{"compound": "CHCCH(a) → CHC(a) + CH(a) on the molybdenum (321) surface", "method": "optB88-vdW//rev-vdW-DF2", "remark": "the same calculation in rev-vdW-DF2 missed its lab check", "activation energy from the adsorbed reactant [eV]": 0.75}
{"compound": "the reaction Al(CH3)F2* → AlF2* + CH3* on Rh(211)", "method": "r2SCAN+rVV10//rev-vdW-DF2", "remark": "the same calculation in rev-vdW-DF2 missed its lab check; the slab's lower magnetic state isn't used", "activation energy from the adsorbed reactant [eV]": 0.01, "E_a,app (from the gas-phase reactant) [eV]": -2.29}
{"compound": "surface reaction BBB* → B2* + B* on the Si-terminated IrSi(011) surface (axes b < a < c)", "method": "optB88-vdW//rev-vdW-DF2", "remark": "the same calculation in rev-vdW-DF2 missed its lab check; the saddle has no imaginary mode on a rigid slab", "activation energy from the adsorbed reactant [eV]": 0.73}
{"compound": "dissociation of adsorbed CH3NCH2 into adsorbed CH3NCH and H on Mo/Si-terminated tetragonal MoSi2(110)", "method": "optB88-vdW//rev-vdW-DF2", "remark": "the same calculation in rev-vdW-DF2 missed its lab check", "activation energy from the adsorbed reactant [eV]": 0.60, "E_a,app (from the gas-phase reactant) [eV]": -1.48}
{"compound": "CH3CH* → CH3* + CH* on the Si-terminated C49-TiSi2(021) surface (a < c < b)", "method": "optB88-vdW//rev-vdW-DF2", "remark": "the same calculation in rev-vdW-DF2 missed its lab check", "activation energy from the adsorbed reactant [eV]": 1.79}
{"compound": "splitting of adsorbed SiC into C and Si adatoms on Al/Ir-terminated IrAl(110)", "method": "r2SCAN+rVV10//rev-vdW-DF2", "remark": "the same calculation in rev-vdW-DF2 missed its lab check", "activation energy from the adsorbed reactant [eV]": 0.49}
{"compound": "elementary step CHNH2* → NH2* + CH* over silicon-terminated ZrSi2(021) indexed with c < a < b", "method": "optB88-vdW//rev-vdW-DF2", "remark": "the same calculation in rev-vdW-DF2 missed its lab check", "activation energy from the adsorbed reactant [eV]": 1.30}
{"compound": "reaction Ru(Me-amd)2(CO)2* → Ru(Me-amd)(CO)2* + Me-amd* on Ru(10-11)", "system": "Me-amd: N,N'-dimethylacetamidinate", "method": "r2SCAN+rVV10//rev-vdW-DF2", "remark": "the same calculation in rev-vdW-DF2 missed its lab check; a lower path, on which other bonds change too, may exist", "activation energy from the adsorbed reactant [eV]": 0.21, "E_a,app (from the gas-phase reactant) [eV]": -5.95}
{"compound": "reaction CpH* → (Cp)* + H* on Mo/N-terminated β-Mo2N(001)", "method": "r2SCAN+rVV10//rev-vdW-DF2", "remark": "the same calculation in rev-vdW-DF2 missed its lab check", "activation energy from the adsorbed reactant [eV]": 1.24, "E_a,app (from the gas-phase reactant) [eV]": -1.76}
{"compound": "CHOH dissociation into CH and OH on the Ni-terminated (100) surface of δ-Ni2Si (lattice axes b < a < c)", "method": "rev-vdW-DF2", "remark": "this method missed its lab check", "activation energy from the adsorbed reactant [eV]": 0.94}
{"compound": "Ir(211): cyclo[C(CH2CH3)CH2CH2CH2CH2]* → cyclo[C(CH2CH3)CH2CH2CH2CH]* + H*", "method": "r2SCAN+rVV10//rev-vdW-DF2", "remark": "the same calculation in rev-vdW-DF2 missed its lab check; the top lies below the separated reactants or products", "activation energy from the adsorbed reactant [eV]": -0.09}
{"compound": "the reaction CH3CH2CH2CH2* → CH3CH2CH2CH* + H* on Al/Ni-terminated NiAl(110)", "method": "optB88-vdW//rev-vdW-DF2", "remark": "the same calculation in rev-vdW-DF2 missed its lab check", "activation energy from the adsorbed reactant [eV]": 0.85}
{"compound": "SiHF2(ads) → SiF2(ads) + H(ads) on NiSi(010) (Ni/Si termination, b < a < c)", "method": "optB88-vdW//rev-vdW-DF2", "remark": "the same calculation in rev-vdW-DF2 missed its lab check", "activation energy from the adsorbed reactant [eV]": 0.27}
{"compound": "cyclo[CH(SiI3)CHCHCHCH]* → cyclo[CH(SiI2)CHCHCHCH]* + I* on the Si-terminated (111) surface of CoSi2", "method": "RPBE//rev-vdW-DF2", "remark": "the reactant is unbound in this method, so this means little", "activation energy from the adsorbed reactant [eV]": 0.64}
{"compound": "the reaction CHCHCHCCH* → CHCHCH* + CHC* on Si-terminated NiSi2(111)", "method": "optB88-vdW//rev-vdW-DF2", "remark": "the same calculation in rev-vdW-DF2 missed its lab check", "activation energy from the adsorbed reactant [eV]": 1.21}
{"compound": "SiCl2SiCl3* → SiCl3* + SiCl2* on Co/Si-terminated CoSi(100)", "method": "optB88-vdW//rev-vdW-DF2", "remark": "the same calculation in rev-vdW-DF2 missed its lab check; an adsorbate has partly split; the saddle has no imaginary mode on a rigid slab; the barrier may be far too high, as the path may not begin at the reactant's lowest pose", "activation energy from the adsorbed reactant [eV]": 0.29}